First-principles data

rhombohedral PdCaF6 (R-3) by PBEsol -> calculated energy band gap 2.18 eV
monoclinic Tl2HfCl2Br4 (C2/m) by r2SCAN -> electron band mass 1.42 m_0
CaPb2SnTe4 (P2/m) by HSE06 -> calculated direct band gap 0.915 eV
tetragonal Ta3V3N4 (P4mm) by r2SCAN -> calculated energy band gap 0.00 eV